Computed values

zircon-type HfSiO4, pair made of F substituting for O and Y substituting for Hf (F_O–Y_Hf), charge +1, spin 1/2, about Cs symmetry, nucleus: O with 1 Si at 1.61 Å, 1 Y at 2.20 Å and 1 Hf at 2.23 Å, 2.98 Å from the atom with the most spin, mean of 2 alike by hybrid DFT (HSE06) (remark: the sign means little, as η is near 1) -> nuclear quadrupole coupling constant of ¹⁷O -2.42 MHz, asymmetry parameter of the electric-field-gradient (EFG) tensor 0.91
monoclinic HfO2 in P21/c, C on O's site next to Sr on Hf's site, charge -1, spin 1/2, on the O site with 3 Hf at a mean 2.08 Å, about C1 symmetry, nucleus: O with 3 Hf at 2.04 to 2.15 Å, 2.71 Å from the atom with the most spin by DD-PBE0 on HSE06 geometries (remark: the sign means little, as η is near 1) -> nuclear quadrupole coupling constant of ¹⁷O 0.71 MHz
alpha-Al2O3, Tc substituting for Al (Tc_Al), charge -1, spin 1/2, about C3 symmetry, nucleus: O with 3 Al at 1.79 to 1.92 Å and 1 Tc at 2.07 Å, 2.07 Å from the atom with the most spin, mean of 3 alike by r2SCAN on HSE06 geometries -> nuclear quadrupole coupling constant of ¹⁷O 2.09 MHz, spin-up minus spin-down electron count in the atom's Voronoi cell 0.027 electrons
hexagonal La2O3 in P-3m1, F on O's site next to Sr on La's site, charge +1, spin 1/2, on the O site with 6 La at a mean 2.73 Å, about C1 symmetry, nucleus: O with 4 La at 2.36 to 2.52 Å, 2.98 Å from the atom with the most spin by r2SCAN on HSE06 geometries (remark: a lower, rearranged state exists) -> nuclear quadrupole coupling constant of ¹⁷O -1.91 MHz, spin-up minus spin-down electron count in the atom's Voronoi cell 0.079 electrons
monoclinic ZrO2 in P21/c, Ga on Zr's site, charge 0, spin 1/2, about C1 symmetry, nucleus: O with 3 Zr at 2.05 to 2.20 Å, 2.73 Å from the atom with the most spin by hybrid DFT (HSE06) (remark: a lower, rearranged state exists; the sign means little, as η is near 1) -> nuclear quadrupole coupling constant of ¹⁷O -1.18 MHz, asymmetry parameter of the electric-field-gradient (EFG) tensor 0.98
beta-Ga2O3 in C2/m, Pd on Ga's site, charge -1, spin 1, on the Ga site with 6 O at a mean 2.00 Å, about Cs symmetry, nucleus: O with 3 Ga at 1.84 to 2.03 Å and 1 Pd at 2.17 Å, 2.17 Å from the atom with the most spin, mean of 3 alike by r2SCAN on HSE06 geometries -> nuclear quadrupole coupling constant of ¹⁷O -2.75 MHz, spin-up minus spin-down electron count in the atom's Voronoi cell 0.089 electrons
alpha-quartz SiO2 in P3221, Mg on Si's site next to interstitial Li, charge 0, spin 1/2, about C1 symmetry, nucleus: O with 1 Si at 1.67 Å and 1 Mg at 1.99 Å, with the most spin by r2SCAN on HSE06 geometries -> nuclear quadrupole coupling constant of ¹⁷O -12.7 MHz, spin-up minus spin-down electron count in the atom's Voronoi cell 0.764 electrons
wurtzite ZnO in P6_3mc, Bi substituting for Zn (Bi_Zn), charge +2, spin 1/2, about C3v symmetry, nucleus: O with 4 Zn at 1.93 to 1.98 Å, 5.3 Å from the atom with the most spin, mean of 3 alike by r2SCAN on HSE06 geometries -> nuclear quadrupole coupling constant of ¹⁷O -0.40 MHz, spin-up minus spin-down electron count in the atom's Voronoi cell 0.005 electrons
HfZrO4 in Pc, C on O's site next to Sr on Hf's site, polar orthorhombic phase, Hf and Zr in alternate (001) planes, charge +1, spin 1/2, on the O site with 2 Hf and 2 Zr at a mean 2.19 Å, about C1 symmetry, nucleus: O with 1 C at 1.38 Å, 2 Hf at 2.14 to 2.56 Å and 1 Zr at 2.31 Å, 1.38 Å from the atom with the most spin by r2SCAN on HSE06 geometries (remark: this charge is never the stable one) -> nuclear quadrupole coupling constant of ¹⁷O -6.77 MHz, spin-up minus spin-down electron count in the atom's Voronoi cell 0.086 electrons
rutile GeO2 in P4_2/mnm, Pd substituting for Ge (Pd_Ge), charge -1, spin 1/2, about C2h symmetry, nucleus: O with 2 Ge at 1.84 to 1.87 Å and 1 Pd at 1.97 Å, 1.97 Å from the atom with the most spin, mean of 2 alike by r2SCAN on HSE06 geometries -> nuclear quadrupole coupling constant of ¹⁷O 8.91 MHz, spin-up minus spin-down electron count in the atom's Voronoi cell 0.007 electrons
ZrSiO4 in I4_1/amd, pair made of H at an interstitial site and H at an interstitial site (H_i–H_i), charge +1, spin 1/2, about C1 symmetry, nucleus: O with 1 Si at 1.61 Å and 2 Zr at 2.16 to 2.21 Å, 2.16 Å from the atom with the most spin by hybrid DFT (HSE06) (remark: this charge is never the stable one; the sign means little, as η is near 1) -> nuclear quadrupole coupling constant of ¹⁷O -2.78 MHz, asymmetry parameter of the electric-field-gradient (EFG) tensor 0.99
cubic Y2O3 in Ia-3, Co substituting for Y (Co_Y), charge +2, spin 3, on the Y site with 6 O at a mean 2.28 Å, about C1 symmetry, nucleus: O with 3 Y at 2.25 to 2.35 Å, 2.85 Å from the atom with the most spin by r2SCAN on HSE06 geometries (remark: a lower, rearranged state exists) -> nuclear quadrupole coupling constant of ¹⁷O -12.9 MHz, spin-up minus spin-down electron count in the atom's Voronoi cell 0.733 electrons
periclase (MgO), pair made of B substituting for Mg and Ti substituting for Mg (B_Mg–Ti_Mg), charge +1, spin 1, about C1 symmetry, nucleus: O with 5 Mg at 2.08 to 2.12 Å and 1 Ti at 2.18 Å, 2.18 Å from the atom with the most spin by r2SCAN on HSE06 geometries -> nuclear quadrupole coupling constant of ¹⁷O 0.58 MHz, spin-up minus spin-down electron count in the atom's Voronoi cell 0.042 electrons
indium gallium zinc oxide (InGaZnO4) in P2/m, pair made of N substituting for O and N substituting for O (N_O–N_O), Ga and Zn ordered in rows, charge +1, spin 1/2, on the O site with 2 Ga and 2 Zn at a mean 1.99 Å and the O site with 2 Ga and 2 Zn at a mean 1.99 Å, about C2h symmetry, nucleus: O with 2 Ga at 1.88 to 2.16 Å and 2 Zn at 1.97 to 1.99 Å, 3.32 Å from the atom with the most spin, mean of 4 alike by r2SCAN on HSE06 geometries (remark: the sign means little, as η is near 1) -> nuclear quadrupole coupling constant of ¹⁷O 2.50 MHz
zinc-blende Si0.5Ge0.5 in F-43m, pair made of F at an interstitial site and O at an interstitial site (F_i–O_i), an ordered alloy, charge 0, spin 1/2, about Cs symmetry, nucleus: O with 1 Si at 1.62 Å and 1 Ge at 1.86 Å, part of the defect, 2.61 Å from the atom with the most spin by r2SCAN on HSE06 geometries (remark: this charge is never the stable one; sensitive to the k-mesh) -> nuclear quadrupole coupling constant of ¹⁷O -5.34 MHz, spin-up minus spin-down electron count in the atom's Voronoi cell 0.042 electrons
anatase TiO2 in I41/amd, Co on Ti's site, charge +2, spin 3/2, about C1 symmetry, nucleus: O with 3 Ti at 1.91 to 2.00 Å, 4.21 Å from the atom with the most spin, mean of 2 alike by r2SCAN on HSE06 geometries (remark: a lower, rearranged state exists; the sign means little, as η is near 1) -> nuclear quadrupole coupling constant of ¹⁷O -0.95 MHz
cassiterite (SnO2), W substituting for Sn (W_Sn), charge +1, spin 1/2, about D2h symmetry, nucleus: O with 3 Sn at 2.05 to 2.06 Å, 4.98 Å from the atom with the most spin, mean of 4 alike by PBEsol on HSE06 geometries (remark: sensitive to the k-mesh) -> nuclear quadrupole coupling constant of ¹⁷O 6.51 MHz, spin-up minus spin-down electron count in the atom's Voronoi cell 0.005 electrons